First-principles data

Compound  Case  Theory  Remark  Ga 2p core-level binding energy shift relative to the Ga average in the defect-free film [eV]
indium gallium oxide (amorphous, 1 In per 5 Ga)  Ga atom (with a share of the trapped electrons; neighbours O at 1.90, 1.90 and 1.94 Å; nearest metal Ga at 2.66 Å; 1.47 Å from the defect) at an O vacancy (charge 0; the missing O was bonded to 1 In and 2 Ga; nearest metals Ga at 1.5 Å, Ga at 1.7 Å, In at 2.2 Å, Ga at 3.5 Å and Ga at 3.6 Å)  LAK ΔSCF on r2SCAN geometries  not checked against measurements; a learned potential made the glass  -0.39